Calculated properties

With vdW-DF2, we obtain for a (001)-oriented surface of Ta2Ru (I4/mmm) (14.5 Å thick) a density of states within about 0.2 eV of the Fermi level of 1.202 states/eV per atom. With optB88-vdW, we obtain for the (110) surface of MoAs2 (Cmc21) (9.3 Å film) a density of states within about 0.2 eV of the Fermi level of 0.665 states/eV per atom.